As2Te2S [R-3m] by r²SCAN+rVV10 => rigidity modulus 23 GPa, Young's modulus 58 GPa
SrAlH5 [P212121, orthorhombic] by r²SCAN+rVV10 => rigidity modulus 33 GPa, Young's modulus 79 GPa
Ba4Ir3O10 [Cmce, orthorhombic] by DFT-r2SCAN => rigidity modulus 48 GPa, Young's modulus 126 GPa
Cu3NiPd2O6 [Pmmm, orthorhombic] by DFT-r2SCAN => rigidity modulus 32 GPa, Young's modulus 90 GPa